Within optB88-vdW, silicon at the arsenic position (SiAs) in ScPd5As (No. 123) (1 in 4) (remark: doubtful: it includes the strain energy of another functional's geometry) is found to have a substitutional energy of -0.93 eV.
Within PBEsol, In substituting for Sn in SrSnF6 (R-3) (1 in 4) is found to have a substitutional energy of 4.04 eV.
Hf8Ni3Ge (No. 89) was studied in MACE-MPA-0 (machine-learned potential), where its Hill shear modulus equals 40.48 GPa, its Young's modulus (Voigt–Reuss–Hill average) equals 110.2 GPa, its maximum zone-centre phonon frequency ω_max of the modelled cell equals 199.4 1/cm, its mixing enthalpy with respect to I4/mcm Hf2Ge and I4/mcm Hf2Ni equals 18.26 meV per atom, its Poisson's ratio from the Hill-averaged bulk and shear moduli equals 0.361 and its polycrystalline P-wave velocity equals 3.846 km/s.
Within r2SCAN, sulfur at the nitrogen position (SN) (site 4 of 4) in ordered Ga0.75Al0.25N (No. 160) (1 in 16) is found to have a substitutional energy of 2.93 eV.
Pd2F5 (P-1) was studied in BEEF-vdW, where its electronic density of states near the Fermi level (within about 0.4 eV) equals 0.494 states/eV per atom.
Oxygen at the carbon position (OC) in rhombohedral Ni3C (1 in 8) was studied in PBEsol, where its substitutional energy equals -0.53 eV.
Ca3Pd2Ag7 (No. 12) was studied in PBEsol, where its electronic density of states near the Fermi level (within about 0.4 eV) equals 0.402 states/eV per atom.
Within PET-OMat-S (machine-learned potential), CoPd (No. 187) is found to have a volume of 13.3 Å3/atom.
Y3N2 (No. 166) was studied in r²SCAN+SOC, where its electronic density of states near the Fermi level (within about 0.4 eV) equals 0.579 states/eV per atom.
Substitutional cobalt (CoAl) in hexagonal close-packed Al (1 in 36) was studied in r2SCAN, where its substitutional energy equals -0.31 eV.
the Ca3Pt2In3 (10-10) surface (No. 189) (19.1 Å film) was studied in PET-OMat-S (machine-learned potential), where its surface formation energy equals 0.75 J/m^2.
Tellurium at the bromine position (TeBr) in Cs2LiIrBr6 (No. 164) (1 in 18) was studied in PBEsol, where its substitutional energy equals 2.19 eV.
Cobalt at the tungsten position (CoW) in WAl5 (No. 182) (25% Co) was studied in MN12-L, where its electronic density of states near the Fermi level (within about 0.4 eV) equals 0.293 states/eV per atom.
Within PBEsol, Cd substituting for Zn in ilmenite-type ZnGeO3 (R-3) (1 in 8) is found to have a theoretical widest band gap in the vicinity of the Fermi level of 2.185 eV and a theoretical energy of the lowest unoccupied state relative to the highest occupied state of 2.185 eV.
TiTa3NbC4 (No. 8) was studied in OFR2, where its electronic density of states near the Fermi level (within about 0.4 eV) equals 0.405 states/eV per atom.
Within WC, the ordered Hg0.2Zn0.8Te (100) surface (No. 119) (4.4 Å film) is found to have a CBM depth below vacuum of 2.98 eV.